First-principles data

Task: estimate the DFT-r2SCAN result for Sr4As2BrI (#166).
Answer: hole mass (harmonic mean over directions) 0.714 m_e

Q: What does DFT-r2SCAN give for Ga2Sc3N5 (#160)?
A: The hole mass (harmonic mean over directions) is 0.799 m_e.